| Crystal | System | Theory | Remark | Result |
|---|---|---|---|---|
| bare Cu(111) | reaction Si(nBu)(OH)3 → Si(nBu)(OH)2* + OH* (Si(nBu)(OH)3 = butyltrihydroxysilane), 0.88 nm² cell | optB88-vdW//r2SCAN+rVV10 | r2SCAN+rVV10 missed its lab check on barriers; crowded by its periodic images | reaction barrier from the adsorbed state 1.44 eV |
| TiN (100), bare | reaction InCp → C5H4In* + H* (by C-H scission, with the H going to the surface's N; InCp = (cyclopentadienyl)indium), 1.16 nm² cell | rev-vdW-DF2//r2SCAN+rVV10 | r2SCAN+rVV10 missed its lab check on barriers; its electronic state is in doubt | reaction barrier from the adsorbed state 1.21 eV; transition-state energy relative to the separated reactants 0.55 eV |
| amorphous MoO3 with 4.1 OH per nm² (a model of molybdenum's native oxide), carrying the product of O-H* + MoO2Cl2 → O-MoO2Cl* + HCl | reaction MoO2Cl* + H2 → (MoO2Cl·H2)* (with its H-H bond parted), 1.46 nm² cell | r2SCAN+rVV10 | not checked against measurements; a structure isn't fully relaxed; one patch of a glass that a learned potential made; the path was followed in a higher electronic state; the precursor's own reaction is doubtful | reaction barrier from the adsorbed state 1.69 eV; transition-state energy relative to the separated reactants 1.65 eV |
| Cl-terminated Si₀.₅Ge₀.₅(001)-(2×1), pseudomorphically strained to Si (−2.0%) | reaction H2(g) + Cl* → H* + HCl(g) (exchange with a surface group; the two bonds swap partners) at a surface Si atom, 2.36 nm² cell | HSE06-D3(BJ)//r2SCAN+rVV10 | not checked against measurements; one random arrangement of the alloy | energy barrier measured from the adsorbed state 1.96 eV; transition-state energy relative to the separated reactants 1.90 eV; ΔE‡_rev (adsorbed products) 1.38 eV |